When In4AlN4As (I-4m2) is calculated with DFT-r2SCAN, the density is 6.238 g/cm^3, the average nearest-neighbor distance is 2.156 Å, the a-axis lattice constant is 3.583 Å, the unit-cell edge length c is 25.59 Å and the mean bond length between the N site and its 4 nearest neighbours is 2.129 Å. When CsKH<sub>2</sub>I<sub>4</sub> (I422) is calculated with DFT-HSE06, the density is 3.485 g/cm^3, the average nearest-neighbor distance is 2.405 Å, the a-axis lattice constant is 8.275 Å, the unit-cell edge length c is 9.487 Å and the I-site bond distance averaged over the first neighbor shell is 1.906 Å. When FeCo2Rh (I-4m2) is calculated with DFT-PBEsol, the density is 10.02 g/cm^3, the average nearest-neighbor distance is 2.527 Å, the a-axis lattice constant is 3.574 Å, the unit-cell edge length c is 7.176 Å and the mean bond length between the Co site and its 12 nearest neighbours is 2.530 Å. We ran DFT-r2SCAN on MoZr<sub>5</sub>N<sub>5</sub> (C2/m) and found that its density is 7.343 g/cm^3, its average nearest-neighbor distance is 2.222 Å, its a-axis lattice constant is 10.08 Å, its b-axis lattice constant is 4.583 Å, its unit-cell edge length c is 6.435 Å and its conventional unit cell angle β is 108.9 °. When Cu<sub>2</sub>InBi (Pmm2) is calculated with DFT-PBEsol, the density is 9.622 g/cm^3, the average nearest-neighbor distance is 2.623 Å, the a-axis lattice constant is 3.748 Å, the b-axis lattice constant is 3.852 Å, the unit-cell edge length c is 5.389 Å and the mean bond length between the Cu site and its 10 nearest neighbours is 2.957 Å. We ran DFT-r2SCAN on TlAs<sub>2</sub> (P6/mmm) and found that its density is 8.495 g/cm^3, its average nearest-neighbor distance is 2.989 Å, its a-axis lattice constant is 5.047 Å, its unit-cell edge length c is 3.139 Å and its mean bond length between the As site and its 11 nearest neighbours is 3.171 Å. We ran DFT-r2SCAN on Cu<sub>3</sub>AsSe<sub>4</sub> (Pmm2) and found that its density is 5.577 g/cm^3 and its average nearest-neighbor distance is 2.386 Å. In the lab, Cu3AsSe4 (sphalerite) shows a density of 5.61 g/cm³ (experimental). When Zr<sub>4</sub>Ta<sub>4</sub>SiGe<sub>3</sub> (Pm) is calculated with DFT-r2SCAN, the density is 10.07 g/cm^3, the average nearest-neighbor distance is 2.688 Å, the a-axis lattice constant is 7.031 Å, the b-axis lattice constant is 3.663 Å, the unit-cell edge length c is 8.546 Å and the conventional unit cell angle β is 90.20 °. We ran DFT-PBEsol on ZnZrF6 (P-31c) and found that its density is 3.994 g/cm^3, its average nearest-neighbor distance is 2.014 Å, its a-axis lattice constant is 5.201 Å, its unit-cell edge length c is 9.604 Å and its mean bond length between the Zr site and its 6 nearest neighbours is 2.012 Å. We ran DFT-PBEsol on Mn<sub>2</sub>Fe<sub>2</sub>CoNi<sub>3</sub> (Fmmm) (remark: doubtful: the cells may differ in a second way, such as a distortion that only some of them made, so their differences needn't come from the stated change) and found that its density is 8.870 g/cm^3, its average nearest-neighbor distance is 2.470 Å, its a-axis lattice constant is 6.984 Å, its b-axis lattice constant is 6.988 Å, its unit-cell edge length c is 7.005 Å and its mean bond length between the Co site and its 12 nearest neighbours is 2.472 Å. When SnPb<sub>2</sub>Se<sub>3</sub> (P-3m1) is calculated with DFT-r2SCAN, the density is 7.409 g/cm^3, the average nearest-neighbor distance is 3.053 Å, the a-axis lattice constant is 4.332 Å, the unit-cell edge length c is 10.62 Å and the mean bond length between the Se site and its 6 nearest neighbours is 3.064 Å. When La<sub>3</sub>Li<sub>3</sub>Sb<sub>4</sub> (I-43d) is calculated with DFT-r2SCAN, the density is 6.019 g/cm^3, the average nearest-neighbor distance is 2.866 Å, the a-axis lattice constant is 10.07 Å and the mean bond length between the Li site and its 8 nearest neighbours is 2.928 Å. When LiIr<sub>2</sub>CuO<sub>6</sub> (R3) is calculated with DFT-PBEsol, the density is 9.139 g/cm^3, the average nearest-neighbor distance is 1.891 Å, the a-axis lattice constant is 5.100 Å, the unit-cell edge length c is 13.33 Å and the mean bond length between the Cu site and its 3 nearest neighbours is 1.864 Å. We ran DFT-r2SCAN on Ga<sub>4</sub>SbN<sub>3</sub> (P6<sub>3</sub>mc) and found that its density is 6.126 g/cm^3, its average nearest-neighbor distance is 2.070 Å, its a-axis lattice constant is 7.030 Å, its unit-cell edge length c is 5.607 Å and its mean bond length between the N site and its 4 nearest neighbours is 2.037 Å. We ran DFT-r2SCAN on MgGa<sub>2</sub>Te<sub>4</sub> (Aem2) and found that its density is 4.915 g/cm^3, its average nearest-neighbor distance is 2.640 Å, its a-axis lattice constant is 8.785 Å, its b-axis lattice constant is 8.663 Å and its unit-cell edge length c is 11.97 Å. We ran DFT-PBEsol on Mn<sub>2</sub>Fe<sub>5</sub>Ga (I4/mmm) and found that its density is 8.729 g/cm^3, its average nearest-neighbor distance is 2.396 Å, its a-axis lattice constant is 3.844 Å, its unit-cell edge length c is 11.81 Å and its mean bond length between the Ga site and its 14 nearest neighbours is 2.607 Å.